DFT results

Zn$_{2}$PI, two-dimensional (2D) nanosheet, bilayer, 180° twist, I on top of P
functional: PBE+D3(BJ)
interlayer binding energy of the bilayer: 0.228 J m⁻²